DFT results

A surface Hf atom (bonded to 6 O, and to S of the adsorbate; 3.3 Å below the adsorbate-free surface's top heavy atom) beside intact adsorbed H2S on a-HfO2 with OH coverage of 6.7 nm⁻² (coverage 0.84 per nm²) was studied in r2SCAN+rVV10 (remark: one small patch, and a learned potential made the glass), where its d_min(Hf–O) equals 1.99 Å, its longest Hf–O bond equals 2.26 Å and its surface–adsorbate Hf–S bond length equals 3.04 Å.